Simulation summary

Compound & System & Theory & Remark & 0 K thermochemical limit for the reaction [eV] \\
\hline
gas-phase dissociative ionization e⁻ + HfCp2 → HfCp⁺ + Cp + 2 e⁻ & - & ωB97M-V//ωB97X-D3(BJ) & not checked against measurements; a ground state's spin is unsure; spin-contaminated & 10.48 \\
gas-phase dissociative electron attachment e⁻ + Ru(OMe) → Ru⁻ + OCH3 & - & ωB97M-V//ωB97X-D3(BJ) & not checked against measurements; an atom's spin-orbit lowering may be too small & 1.94 \\
electron-impact ion-pair formation from gas-phase W(CO)$_5$(PH$_3$) producing W(CO)$_5$⁻ and PH$_3$⁺ & - & B2GP-PLYP-D3(BJ)//ωB97X-D3(BJ) & not checked against measurements & 9.40 \\
the gas-phase dissociative electron attachment e⁻ + Cu(NMe2) → Cu⁻ + NMe2 & - & B2GP-PLYP-D3(BJ)//ωB97X-D3(BJ) & not checked against measurements & 0.86 \\
the gas-phase ion-pair formation e⁻ + HfCl(NMe2) → HfCl⁺ + NMe2⁻ + e⁻ & - & CCSD(T)//ωB97X-D3(BJ) & not checked against measurements; the spin-orbit correction may lower a closed shell slightly too much & 10.74 \\
gas-phase dissociative ionization e⁻ + ZnCl(NMe2) → ZnCl + NMe2⁺ + 2 e⁻ & - & CCSD(T)//ωB97X-D3(BJ) & not checked against measurements; a ground state's spin is unsure; the ion is taken intact, though it has a lower isomer & 12.03 \\
gas-phase dissociative electron attachment e⁻ + Ti(MeCp)Br3 → Ti(MeCp)Br2 + Br⁻ & - & ωB97M-V//ωB97X-D3(BJ) & not checked against measurements & -0.55 \\
gas-phase dissociative electron attachment e⁻ + WCp(CO)(NO) → WCp(CO)⁻ + NO & - & B2GP-PLYP-D3(BJ)//ωB97X-D3(BJ) & not checked against measurements; a ground state's spin is unsure & 3.26 \\
gas-phase ion-pair formation e⁻ + SnH3(iPr) → SnH3⁻ + iPr⁺ + e⁻ & - & PBE0-D3(BJ)//ωB97X-D3(BJ) & not checked against measurements & 7.99 \\
gas-phase dissociative ionization e⁻ + ZnEt(iBu) → ZnEt⁺ + iBu + 2 e⁻ & - & B2GP-PLYP-D3(BJ)//ωB97X-D3(BJ) & not checked against measurements & 9.81 \\
process e⁻ + IrO$_2$(OH) → IrO$_2$⁻ + OH (DEA, gas phase) & - & PBE0-D3(BJ)//ωB97X-D3(BJ) & not checked against measurements & 0.09 \\
gas-phase dissociative electron attachment e⁻ + GeMe3(OtBu) → GeMe3 + OtBu⁻ & - & PBE0-D3(BJ)//ωB97X-D3(BJ) & not checked against measurements & 2.16 \\
the gas-phase dissociative ionization e⁻ + [CuH]2 → CuH⁺ + CuH + 2 e⁻ & - & PBE0-D3(BJ)//ωB97X-D3(BJ) & not checked against measurements & 10.62 \\
gas-phase ion-pair formation e⁻ + AsH(OMe) → As(OMe)⁺ + H⁻ + e⁻ & - & r2SCAN-D4//ωB97X-D3(BJ) & not checked against measurements & 10.23 \\
gas-phase dissociative electron attachment e⁻ + Sn(OH)(acac) → Sn(acac)⁻ + OH & acac: acetylacetonato & ωB97M-V//ωB97X-D3(BJ) & not checked against measurements; a ground state's spin is unsure & 3.68 \\
gas-phase dissociative ionization e⁻ + MoCl4(NEtMe) → MoCl3(NEtMe)⁺ + Cl + 2 e⁻ & - & ωB97M-V//ωB97X-D3(BJ) & not checked against measurements & 9.80 \\
process e⁻ + Ta(NH$_2$)$_4$ → Ta(NH$_2$)$_3$ + NH$_2$⁻ (dissociative attachment, gas phase) & - & PBE0-D3(BJ)//ωB97X-D3(BJ) & not checked against measurements & 3.46 \\
gas-phase ion-pair formation e⁻ + InH3(NHMe2) → InH3⁻ + HNMe2⁺ + e⁻ & - & CCSD(T)//ωB97X-D3(BJ) & not checked against measurements & 8.69 \\
dipolar dissociation (DD) channel e⁻ + SiF(NH$_2$) → [NH$_2$]⁻ + [SiF]⁺ + e⁻ (gas phase) & - & CCSD(T)//ωB97X-D3(BJ) & not checked against measurements & 11.26 \\
the gas-phase dissociative electron attachment e⁻ + TaCl4(acac) → TaCl3(acac)⁻ + Cl & acac: acetylacetonato & r2SCAN-D4//ωB97X-D3(BJ) & not checked against measurements & 2.16 \\
gas-phase dissociative ionization e⁻ + Si(NMe2)3(OMe) → Si(NMe2)2(OMe)⁺ + NMe2 + 2 e⁻ & - & PBE0-D3(BJ)//ωB97X-D3(BJ) & not checked against measurements & 9.44 \\
gas-phase dissociative ionization e⁻ + ZnCl(NEt2) → Zn(NEt2) + Cl⁺ + 2 e⁻ & - & B2GP-PLYP-D3(BJ)//ωB97X-D3(BJ) & not checked against measurements & 17.49 \\
gas-phase ion-pair formation e⁻ + CF2=CFCH=CH2 → CH2CHCFCF⁺ (rearranged) + F⁻ + e⁻ & parent molecule: 1,1,2-trifluoro-1,3-butadiene & B2GP-PLYP-D3(BJ)//ωB97X-D3(BJ) & not checked against measurements & 9.03 \\
the gas-phase dissociative ionization e⁻ + As(OH) → As + OH⁺ + 2 e⁻ & - & B2GP-PLYP-D3(BJ)//ωB97X-D3(BJ) & not checked against measurements & 16.13 \\